BaC4Sr in Cm, 1 + 1 superlattice / r2SCAN / cell volume per atom 21.3 Å³/atom
PS2Te in P1 / B3LYP / calculated bandgap energy 2.30 eV
CdLa2Si2Zn in Imm2, 1 + 1 superlattice / r2SCAN / cell volume per atom 23.8 Å³/atom
TiO in P-62m / AM05 / density of states N(E) averaged over approximately E_F ± 0.4 eV 0.281 states/eV per atom
Rb2SrCaP2 in P-4m2 / r2SCAN / C33 38.66 GPa / C44 5.24 GPa / Poisson's ratio (Voigt–Reuss–Hill average) 0.307 / v_L (polycrystal) 3.610 km s⁻¹ / aggregate shear-wave velocity V_S 1.906 km s⁻¹ / Debye temperature from elastic constants 193.6 K
AuCd2Co2RhTa2 in P-4m2, 1 + 1 superlattice / MS-B86bl (remark: doubtful) / density of states N(E) averaged over approximately E_F ± 0.4 eV 0.500 states/eV per atom / spin polarization near the Fermi level -14.08 % / maximum local spin moment 1.585 Bohr magnetons
AgAuCdCuSc4 in R-3m, 2 + 2 superlattice / r2SCAN+D3(BJ) / density of states N(E) averaged over approximately E_F ± 0.4 eV 0.749 states/eV per atom
N2TiV in R-3m, 2 + 2 superlattice / RPA@r2SCAN / formation energy from the elements -1.41 eV per atom